Crystal; Symmetry; Case; Method; Remark; Result
MgV2O5; #63; -; HLE17; -; max. atomic spin moment ms 1.132 μB
titanite-type CaGe2O5; C2/c; +1.8% shear strain between [100] and [010]; PET-MAD-S 1.6 (machine-learned potential); -; "energy relative to the unstrained structure 0.665 meV atom⁻¹; τ 1.043 GPa"
Mg2Cu3SbO6; #167; (10-10) biaxial strain, ε = -1.6%; DFT (r2SCAN); -; strain along the (10-10) plane normal 1.253 %
CrAsSiO; Pmma; -; DFT (LDA); -; "DOS near EF (about ±0.2 eV) 0.446 states/eV per atom; spin polarization near EF 24.61 %; max. atomic spin moment ms 2.378 μB"
ordered Li4Sn0.5Ge0.5O4; #38; [010], [001] shear strain component = +1.5%; GW (G₀W₀@r²SCAN); -; "calculated direct gap Eg,dir 5.995 eV; median optical transition energy 12.70 eV"
PtPd2Te3Se3; #146; -; DFT (LDA); -; DOS near EF (about ±0.2 eV) 0.435 states/eV per atom
C4N5S3; #2; (100) biaxial strain, ε = +1%; DFT (LDA); -; DOS near EF (about ±0.4 eV) 0.183 states/eV per atom
ordered ZrTaTe0.25Se0.75; #107; -; r²SCAN+rVV10+SOC; -; mean atomic volume 21.0 A^3/atom
Mg2CdZn4O7; #160; ε_[0001] = -1.5%, uniaxial; MACE-MPA-0 (machine-learned potential); -; "energy relative to the unstrained structure 1.577 meV atom⁻¹; axial stress under uniaxial loading (tensile positive) -2.588 GPa"
La2InO2; #139; (001) biaxial strain, ε = -1.6%; DFT (r2SCAN); -; "a-axis lattice constant 3.978 angstrom; c lattice constant 15.22 angstrom; crystallographic density Dx 5.854 g/cm³; average nearest-neighbour interatomic distance 2.641 angstrom; d_min(In–first shell) 3.796 angstrom; longest In–neighbour distance in the first coordination sphere 4.294 angstrom"
AuCd-type MoIr; -; -; DFT-PBEsol; -; incompressibility 340 GPa
MgCrGaO4; Imma; -; DFT-PBEsol; not the ground state; "mh* (harmonic average over directions) 2.361 m0; max. atomic spin moment ms 2.783 μB; median optical transition energy 6.933 eV"
AuCl3; P21/c; -; r²SCAN+D3(BJ); -; calculated bandgap 1.41 eV
CsKSF6; #149; -; PBEsol+D3(BJ); doubtful; mh* (harmonic average over directions) 3.674 m0
montroydite (mercuric oxide); -; -; r²SCAN+D4; doubtful; mh* (harmonic average over directions) 1.251 m0
TaAuGa2; #123; -; TM; -; enthalpy of formation -0.22 eV atom⁻¹